{"compound": "BiSbSe4", "space_group": "C2/m", "method": "r²SCAN+rVV10", "mean atomic volume [Å³ per atom]": 28}